## Sc6As2PS3 [C2/m]
AM05 results
N(E) within ~0.4 eV of E<sub>F</sub>: 0.400 states/eV per atom

## Ba<sub>2</sub>Sb [No. 139]
DFT-r2SCAN results
remark: doubtful
N(E) within ~0.4 eV of E<sub>F</sub>: 0.493 states/eV per atom

## Hf4IrAu [P4/mmm]
mBEEF results
N(E) within ~0.4 eV of E<sub>F</sub>: 0.541 states/eV per atom

## W<sub>2</sub>Ti<sub>2</sub>S<sub>7</sub>Se [No. 156]
r2SCAN+SOC results
N(E) within ~0.4 eV of E<sub>F</sub>: 0.256 states/eV per atom

## SrSnP [No. 11]
DFT-PBEsol results
remark: doubtful
N(E) within ~0.4 eV of E<sub>F</sub>: 0.385 states/eV per atom

## AgCuSb [P4/nmm]
vdW-DF-cx results
N(E) within ~0.4 eV of E<sub>F</sub>: 0.308 states/eV per atom

## Sn6SSeTe4 [P3m1], lattice fixed to that of Ge6SSeTe4
r2SCAN+rVV10 results
remark: doubtful
N(E) within ~0.4 eV of E<sub>F</sub>: 0.175 states/eV per atom

## HfTaSe4 [C2/m]
HSE06+D3(BJ) results
N(E) within ~0.4 eV of E<sub>F</sub>: 0.267 states/eV per atom

## FeCo<sub>3</sub>Ni<sub>2</sub>Zn<sub>2</sub>N<sub>2</sub> [No. 69]
r2SCAN+rVV10 results
N(E) within ~0.4 eV of E<sub>F</sub>: 0.421 states/eV per atom
spin polarisation in the vicinity of the Fermi level: -47.50 %
maximum atom-resolved spin moment: 2.432 Bohr magnetons

## Ca<sub>8</sub>SnGeP<sub>2</sub> [No. 139], at 2 GPa
DFT-PBEsol results
N(E) within ~0.4 eV of E<sub>F</sub>: 0.382 states/eV per atom

## W2ZnO4 [Fd-3m]
TPSS results
N(E) within ~0.4 eV of E<sub>F</sub>: 0.393 states/eV per atom

## LaAgZnGa<sub>2</sub> [No. 22]
GAM results
N(E) within ~0.4 eV of E<sub>F</sub>: 0.527 states/eV per atom